Calculated properties

r2SCAN meta-GGA run on Al₂SbP (space group P4̄m2, tetragonal), temperature: 300, grain: 20 finished: lattice thermal conductivity along c at 300 K by the Boltzmann equation in r2SCAN = 33.52 W/(m K)
r2SCAN meta-GGA run on MgSiAsP (space group Cc), temperature: 300 finished: lattice thermal conductivity along c at 300 K by the Boltzmann equation in r2SCAN = 20.78 W/(m K)
r2SCAN meta-GGA run on ZnSiP₂ (space group P4̄m2, tetragonal), temperature: 300 finished: lattice thermal conductivity along c at 300 K by the Boltzmann equation in r2SCAN = 26.67 W/(m K), rise in the lattice thermal conductivity in r2SCAN at 300 K with one isotope of each element = 5.0 %
r2SCAN meta-GGA run on CaMg₅O₆ (space group C2/m, monoclinic), temperature: 300 finished: lattice thermal conductivity along c at 300 K by the Boltzmann equation in r2SCAN = 15.29 W/(m K)
r²SCAN+rVV10 run on InSiS₃ (space group R3̄, rhombohedral), temperature: 300 finished: lattice thermal conductivity along c at 300 K by the Boltzmann equation in r2SCAN = 2.22 W/(m K)
r2SCAN meta-GGA run on Pr₂MgGeO₆ (space group P2₁/c, monoclinic), temperature: 300, grain: 20 finished: lattice thermal conductivity along c at 300 K by the Boltzmann equation in r2SCAN = 5.39 W/(m K)
r²SCAN+rVV10 run on MgHg₂Te₃ (space group Imm2, orthorhombic), temperature: 300 finished: lattice thermal conductivity along c at 300 K by the Boltzmann equation in r2SCAN = 0.65 W/(m K)
r²SCAN+rVV10 run on Hg₃BeTe₄ (space group I4̄2m, tetragonal), temperature: 300 finished: lattice thermal conductivity along c at 300 K by the Boltzmann equation in r2SCAN = 0.61 W/(m K)
r2SCAN meta-GGA run on RbCu₂TaS₄ (space group Ama2, orthorhombic) finished: lattice thermal conductivity along c at 300 K by the Boltzmann equation in r2SCAN = 1.30 W/(m K)
r²SCAN+rVV10 run on Zn₄SeS₃ (space group Pmm2, orthorhombic), temperature: 300 finished: lattice thermal conductivity along c at 300 K by the Boltzmann equation in r2SCAN = 20.77 W/(m K)
r2SCAN meta-GGA run on Cu₄TiTe₄ (space group P4̄3m, cubic), temperature: 300 finished: lattice thermal conductivity along c at 300 K by the Boltzmann equation in r2SCAN = 5.05 W/(m K), rise in the lattice thermal conductivity in r2SCAN at 300 K with one isotope of each element = 0.87 %
r2SCAN meta-GGA run on Mg₃ZnTe₄ (space group I4̄2m, tetragonal), temperature: 300 finished: lattice thermal conductivity along c at 300 K by the Boltzmann equation in r2SCAN = 11.90 W/(m K)
r²SCAN+rVV10 run on CuMg2InSe4 (space group I-42m), temperature: 300 finished: lattice thermal conductivity along c at 300 K by the Boltzmann equation in r2SCAN = 5.74 W/(m K)
r²SCAN+rVV10 run on InGeS₃ (space group R3̄, rhombohedral), temperature: 300 finished: lattice thermal conductivity along c at 300 K by the Boltzmann equation in r2SCAN = 1.81 W/(m K)
r2SCAN meta-GGA run on ZnGeAsP (space group Cc, monoclinic), temperature: 300, grain: 20 finished: lattice thermal conductivity along c at 300 K by the Boltzmann equation in r2SCAN = 23.75 W/(m K)
r2SCAN meta-GGA run on CdPt3O6 (space group Cmmm), temperature: 300 finished: lattice thermal conductivity along c at 300 K by the Boltzmann equation in r2SCAN = 51.91 W/(m K)